Computed values

## cubic ordered Mg₀.₅Zn₀.₅Co₂S₄ [F4̄3m, cubic]
r2SCAN results
calculated E_g^dir: 1.26 eV